* Ca2 Ga3 In1 Pt2 in Cm: DFT-r2SCAN electrons per atom (filled shells, Pt 5d) 9.1, band centre from the Fermi level (filled shells, Pt 5d) -3.59 eV, electrons per atom (filled shells, In 5s) 1.2, band centre from the Fermi level (filled shells, In 5s) -5.76 eV, electrons per atom (filled shells, In 5p) 2.3, band centre from the Fermi level (filled shells, In 5p) -3.01 eV
* Ag1 Pt6 W1 in P4/mmm: DFT-r2SCAN electrons per atom (filled shells, W 5d) 4.7, band centre from the Fermi level (filled shells, W 5d) -4.10 eV, electrons per atom (filled shells, Pt 5d) 8.9, band centre from the Fermi level (filled shells, Pt 5d) -3.61 eV, electrons per atom (filled shells, Ag 4d) 9.8, band centre from the Fermi level (filled shells, Ag 4d) -4.31 eV
* Bi1 Lu3 O3 in C2/m: DFT-r2SCAN electrons per atom (filled shells, Lu 5d) 1.4, band centre from the valence band top (filled shells, Lu 5d) -5.66 eV, electrons per atom (filled shells, Lu 4f) 14, band centre from the valence band top (filled shells, Lu 4f) -6.08 eV, electrons per atom (filled shells, Bi 6s) 1.6, band centre from the valence band top (filled shells, Bi 6s) -11.64 eV
* Al2 Bi2 Cs2 O7 in P-3m1: DFT-r2SCAN electrons per atom (filled shells, Al 3p) 0.7, band centre from the valence band top (filled shells, Al 3p) -2.59 eV, electrons per atom (filled shells, O 2p) 5.1, band centre from the valence band top (filled shells, O 2p) -1.53 eV
* Ag1 Au1 Zn3 in Pnma: DFT-r2SCAN electrons per atom (filled shells, Ag 4d) 9.9, band centre from the Fermi level (filled shells, Ag 4d) -5.09 eV, electrons per atom (filled shells, Au 5d) 9.8, band centre from the Fermi level (filled shells, Au 5d) -5.22 eV, electrons per atom (filled shells, Zn 3d) 10, band centre from the Fermi level (filled shells, Zn 3d) -7.76 eV
* Ga3 Zn1 Zr2 in R-3m: DFT-r2SCAN electrons per atom (filled shells, Zr 4d) 3.2, band centre from the Fermi level (filled shells, Zr 4d) -1.74 eV, electrons per atom (filled shells, Zn 3d) 9.9, band centre from the Fermi level (filled shells, Zn 3d) -7.75 eV, electrons per atom (filled shells, Ga 4s) 1.0, band centre from the Fermi level (filled shells, Ga 4s) -7.20 eV
* Ni3Si2 in Fdd2: DFT-r2SCAN electrons per atom (filled shells, Ni 3d) 8.9, band centre from the Fermi level (filled shells, Ni 3d) -2.83 eV, electrons per atom (filled shells, Si 3p) 3.0, band centre from the Fermi level (filled shells, Si 3p) -5.77 eV
* Co1 Ga2 La6 in P-62m: DFT-r2SCAN electrons per atom (filled shells, Ga 4s) 1.2, band centre from the Fermi level (filled shells, Ga 4s) -5.76 eV, electrons per atom (filled shells, Ga 4p) 2.0, band centre from the Fermi level (filled shells, Ga 4p) -1.23 eV
* Cu1 Hf1 Pt1 Zr1 in Amm2: DFT-r2SCAN electrons per atom (filled shells, Hf 5d) 3.0, band centre from the Fermi level (filled shells, Hf 5d) -2.69 eV, electrons per atom (filled shells, Zr 4d) 3.1, band centre from the Fermi level (filled shells, Zr 4d) -2.29 eV, electrons per atom (filled shells, Pt 5d) 8.8, band centre from the Fermi level (filled shells, Pt 5d) -4.44 eV
* Ba1 Be2 Ge2 O7 in Pmn21: DFT-r2SCAN electrons per atom (filled shells, Ba 5p) 5.9, band centre from the valence band top (filled shells, Ba 5p) -10.05 eV, electrons per atom (filled shells, Ge 4s) 0.6, band centre from the valence band top (filled shells, Ge 4s) -6.75 eV, electrons per atom (filled shells, Ge 4p) 1.0, band centre from the valence band top (filled shells, Ge 4p) -3.75 eV
* BaPd2Ga2 in I4/mmm: DFT-r2SCAN electrons per atom (filled shells, Ga 4p) 2.2, band centre from the Fermi level (filled shells, Ga 4p) -2.44 eV
* Ag1 La2 Rh4 Sb3 in P-4m2: DFT-r2SCAN electrons per atom (filled shells, Ag 4d) 9.8, band centre from the Fermi level (filled shells, Ag 4d) -5.00 eV, electrons per atom (filled shells, Sb 5s) 1.5, band centre from the Fermi level (filled shells, Sb 5s) -10.26 eV, electrons per atom (filled shells, Sb 5p) 3.3, band centre from the Fermi level (filled shells, Sb 5p) -3.79 eV
* EuAt2·2H2O in C2/c: DFT-r2SCAN electrons per atom (filled shells, Eu 5d) 0.8, band centre from the valence band top (filled shells, Eu 5d) -4.44 eV, electrons per atom (filled shells, Eu 4f) 7.0, band centre from the valence band top (filled shells, Eu 4f) -0.07 eV, electrons per atom (filled shells, O 2p) 4.9, band centre from the valence band top (filled shells, O 2p) -8.24 eV
* Ce2 Li1 Se6 Tl3 in C2/m: r2SCAN+rVV10 electrons per atom (filled shells, Se 4p) 4.5, band centre from the valence band top (filled shells, Se 4p) -1.82 eV
* LaMg2AuIn in I4mm: DFT-r2SCAN electrons per atom (filled shells, In 5s) 1.4, band centre from the Fermi level (filled shells, In 5s) -5.57 eV, electrons per atom (filled shells, In 5p) 3.0, band centre from the Fermi level (filled shells, In 5p) -1.70 eV
* FeNi4Pt in C2/m: DFT-r2SCAN electrons per atom (filled shells, Fe 3d) 6.6, band centre from the Fermi level (filled shells, Fe 3d) -3.62 eV, electrons per atom (filled shells, Ni 3d) 8.8, band centre from the Fermi level (filled shells, Ni 3d) -2.20 eV, electrons per atom (filled shells, Pt 5d) 9.0, band centre from the Fermi level (filled shells, Pt 5d) -4.17 eV
* La3 Ni1 O6 S3 W1 in P63/m: DFT-r2SCAN electrons per atom (filled shells, W 5d) 3.0, band centre from the Fermi level (filled shells, W 5d) -6.01 eV, electrons per atom (filled shells, O 2p) 4.8, band centre from the Fermi level (filled shells, O 2p) -3.92 eV, electrons per atom (filled shells, S 3p) 4.6, band centre from the Fermi level (filled shells, S 3p) -2.83 eV
* H2 I1 Pr1 in R-3m: r2SCAN+rVV10 electrons per atom (filled shells, Pr 5d) 1.9, band centre from the valence band top (filled shells, Pr 5d) -2.88 eV, electrons per atom (filled shells, H 1s) 1.2, band centre from the valence band top (filled shells, H 1s) -3.07 eV, electrons per atom (filled shells, I 5p) 5.2, band centre from the valence band top (filled shells, I 5p) -2.35 eV
* Ag2 Sc1 Te3 in P21/m: r2SCAN+rVV10 electrons per atom (filled shells, Te 5p) 4.5, band centre from the Fermi level (filled shells, Te 5p) -2.05 eV
* C6H12N2O2S in P-1: r2SCAN+rVV10 electrons per atom (filled shells, N 2p) 3.7, band centre from the valence band top (filled shells, N 2p) -5.69 eV, electrons per atom (filled shells, S 3p) 4.4, band centre from the valence band top (filled shells, S 3p) -1.09 eV
* Pt4 Ru1 in I4/m: DFT-r2SCAN electrons per atom (filled shells, Ru 4d) 7.2, band centre from the Fermi level (filled shells, Ru 4d) -2.89 eV, electrons per atom (filled shells, Pt 5d) 8.9, band centre from the Fermi level (filled shells, Pt 5d) -3.72 eV
* In1 La2 Pd4 Zn3 in P-4m2: DFT-r2SCAN electrons per atom (filled shells, Zn 3d) 10, band centre from the Fermi level (filled shells, Zn 3d) -7.36 eV, electrons per atom (filled shells, In 5s) 1.3, band centre from the Fermi level (filled shells, In 5s) -5.77 eV, electrons per atom (filled shells, In 5p) 2.3, band centre from the Fermi level (filled shells, In 5p) -2.84 eV
* Ag2 F4 Mo1 O2 in C2/m: r2SCAN+rVV10 electrons per atom (filled shells, F 2p) 5.5, band centre from the valence band top (filled shells, F 2p) -4.95 eV
* Ag2 Ba1 Mg10 in Fmmm: DFT-r2SCAN electrons per atom (filled shells, Ba 5p) 6.0, band centre from the Fermi level (filled shells, Ba 5p) -13.62 eV, electrons per atom (filled shells, Ag 4d) 9.9, band centre from the Fermi level (filled shells, Ag 4d) -5.10 eV